{"formula": "CuAu-type NaBi", "case": "at 1 GPa", "xc": "DFT-PBEsol", "remark": "without LO-TO splitting", "highest zone-center phonon [cm⁻¹]": 173}
{"formula": "Li2H6SeSO10", "sg": "#1", "case": "-0.8% biaxial strain in the (010) plane", "xc": "r2SCAN+D3(BJ)-ATM", "remark": "doubtful: this method may have relaxed the cell to another structure than the given one", "volume [Å³ per atom]": 9.3}
{"formula": "simple cubic Ge", "sg": "#221", "xc": "PW91", "remark": "doubtful", "mean Fermi velocity [10⁵ m/s]": 13.88}
{"formula": "Zn3Cr4O6F6", "sg": "#217", "xc": "DFT-r2SCAN", "magnetic moment [μB per atom]": 0.63}